Simulation summary

optB86b-vdW run on stack of α-In2Se3 (fourfold side down), α-In2Se3 (fourfold side down) and α-In2Se3 (fourfold side up) (bottom to top) in AbBcA CbBaC AcBbA stacking, atomic planes listed from the bottom, A/B/C for anions and a/b/c for cations (remark: not checked against measurements; rough, as the gap is nearly or fully closed) finished: interlayer binding energy per interface = 19.71 meV Å⁻², change in electrostatic potential from the bottom vacuum to the top vacuum = -698.7 mV, out-of-plane polarization P_2D (positive upward) = -6.186 pC/m
rev-vdW-DF2 run on bilayer of WSSe (S-W-Se from the bottom) on MoSSe (S-Mo-Se from the bottom) sliding from AbA BaB to AbA CbC stacking, stacking sequence read from the bottom up, capital letters denote anions, lattice-matched by strain (remark: not checked against measurements; sensitive to the choice of valence shells) finished: interlayer binding energy Eb (AbA BaB stacking) = 22.73 meV Å⁻², energy barrier for sliding out of AbA BaB stacking = 25.43 meV per unit cell, energy barrier per unit area for sliding out of AbA BaB stacking = 2.813 meV Å⁻², energy barrier for sliding out of the AbA CbC configuration = 4.53 meV per unit cell, maximum interlayer shear traction on sliding away from AbA BaB stacking = 604 MPa
DFT-LDA run on 5-layer stack of WS2 in AbA BcB CaC AcA CbC stacking, atomic planes listed from the bottom, A/B/C for anions and a/b/c for cations (remark: not checked against measurements; the LDA lacks long-range dispersion) finished: interlayer binding energy per interface = 12.24 meV Å⁻²
DFT-LDA run on stack of MoSe2, MoSe2 and WSe2 (bottom to top) in AbA CaC BcB stacking, stacking sequence read from the bottom up, capital letters denote anions, lattice-matched by strain (remark: not checked against measurements; the LDA lacks long-range dispersion) finished: interlayer binding energy per interface = 12.93 meV Å⁻²
DFT-LDA run on 5-layer stack of MoS2 in AbA BcB AbA BcB CaC stacking, atomic planes listed from the bottom, A/B/C for anions and a/b/c for cations (remark: not checked against measurements; the LDA lacks long-range dispersion) finished: interlayer binding energy per interface = 12.59 meV Å⁻²
DFT-LDA run on AbA-BcB-AbA-BcB-stacked 4-layer WSe2, atomic planes listed from the bottom, A/B/C for anions and a/b/c for cations (remark: not checked against measurements; the LDA lacks long-range dispersion) finished: interlayer binding energy per interface = 12.45 meV Å⁻²
DFT-LDA run on 6-layer stack of H-MoTe2 in AbA BcB AbA BcB AbA BcB stacking, atomic planes listed from the bottom, A/B/C for anions and a/b/c for cations (remark: not checked against measurements; the LDA lacks long-range dispersion) finished: interlayer binding energy per interface = 13.62 meV Å⁻²
optB86b-vdW run on antiparallel bilayer of SnS2 on H-MoTe2 sliding from AbA BaC to AbA CbA stacking, stacking sequence read from the bottom up, capital letters denote anions, lattice-matched by strain (remark: not checked against measurements; rough, as the gap is nearly or fully closed; sensitive to the choice of valence shells) finished: interlayer binding energy Eb (AbA BaC stacking) = 23.38 meV Å⁻², energy barrier for sliding out of AbA BaC stacking = 25.08 meV per unit cell, energy barrier per unit area for sliding out of AbA BaC stacking = 2.250 meV Å⁻², sliding barrier (out of AbA CbA stacking) = 18.12 meV per unit cell, maximum interlayer shear traction on sliding away from AbA BaC stacking = 529 MPa